{"formula": "CaCu5-type Fe5Y", "xc": "PBEsol", "density of states within about 0.4 eV of the Fermi level [states/eV per atom]": 0.987, "spin polarisation near the Fermi level [%]": 0.87, "largest spin moment on one atom [μB]": 2.006}
{"formula": "BiSc3SeS5", "sg": "P21/m, monoclinic", "xc": "PET-OMat-S (machine-learned potential)", "transverse speed of sound in a polycrystal [km/s]": 2.703, "elastic Debye temperature [K]": 322.0}